Calculated properties

Within MACE-MPA-0+D3(BJ) (machine-learned potential), monoclinic InScLa2O6 [P21/c] (shear strain of +2.25% between the [010] and [001] directions) is found to have a total energy per atom referenced to zero strain of 1.532 meV atom⁻¹ and a σ_shear of 1.590 GPa.

tetragonal TiSnPb2O6 [P4/mmm] was studied in SevenNet-l3i5 (machine-learned potential) (remark: without LO-TO splitting), where its maximum zone-center phonon frequency (no LO-TO splitting) equals 733 cm-1.

Within PBE+D3(BJ), tetragonal MnO2 (manganese dioxide) [I41/amd] (remark: not the ground state) is found to have a density ρ of 4.625 g/cc, a mean NN distance of 1.888 Å, a lattice parameter a of 3.733 Å, a c-axis lattice parameter of 8.960 Å and a closest interatomic contact involving manganese of 1.888 Å. As measured, MnO2 (pyrolusite, P42/mnm) has a density of 5.026 g/cm³ (given as specific gravity).

monoclinic Ni3PtSiGe3 [Pm] was studied in PET-OMat-S (machine-learned potential), where its polycrystalline shear modulus in the Voigt-Reuss-Hill approximation equals 51.40 GPa and its Hill Young's modulus EH equals 137.3 GPa.

NbHfS4 [P-3m1] was studied in r²SCAN+rVV10 (remark: doubtful: it includes the strain energy of another functional's geometry), where its formation energy from the elements equals -1.5 eV per atom.

Within DFT (PBEsol), a two-dimensional structure of Sb2S3 (antimony trisulfide) is found to have an ionization potential (IP) of 5.8 eV.

tetragonal LaTaO4 (lanthanum tantalate) [P-4m2] was studied in r2SCAN meta-GGA, where its formation energy from the elements equals -3.2 eV per atom.

Within r2SCAN meta-GGA, B1 indium phosphide is found to have a B0 of 85 GPa. In experiments on it, the bulk modulus is 130 GPa (6-coordinate, high-pressure phase).